[r2SCAN ΔSCF on r2SCAN+rVV10 geometries] surface of dried amorphous SiO₂, with exposed Si atoms under strain and 1.4 free OH per square nanometre, C atom (bonded to H, 2 C and N; one of 2 alike) of intact adsorbed SiH3(NiPr2), surface coverage 0.69 nm⁻² (remark: its lab check passed, but had no case like this; one small patch, and a learned potential made the glass; the surface is metastable, as it has a lower form; at best metastable, as a reacted form is lower): C 1s binding energy (referenced to the vacuum level of the adsorbate-free surface, calibrated to one measured line) = 291.88 eV